DFT results

amorphous InGaZnO4 (a-InGaZnO4), O atom (neighbours Ga at 1.87 Å (which has 4 O), Ga at 1.92 Å (5 O), In at 2.09 Å (5 O); 2.91 Å from the defect) at an O vacancy (charge 0; the missing O was bonded to 2 In and 1 Ga; nearest metals In at 1.4 Å, Ga at 1.7 Å, In at 2.2 Å, Ga at 3.7 Å and Ga at 3.7 Å); r²SCAN (remark: such values missed their lab check; a learned potential made the glass); C_Q(¹⁷O) 4.36 MHz; EFG asymmetry parameter η 0.20